Computed values

magnesium orthosilicate (Mg<sub>2</sub>SiO<sub>4</sub>) (P-3m1, No. 164), Co<sub>Mg</sub> (site 2 of 2), on 1 of 12 sublattice sites by PBEsol+DMFT → largest local d moment surviving at long times in the paramagnet 2.871 μB, largest instantaneous d-electron local moment 2.894 μB